Computed values

SnZrSrBaO$_{6}$ in I$\bar{4}$ by rigid-ion Morse (force field) (remark: doubtful: the cell and its end members may not have kept one structure) → Sr$_{2}$ZrSnO$_{6}$–Ba$_{2}$ZrSnO$_{6}$ mixing energy (I4/m endmembers as reference) 6.531 meV/atom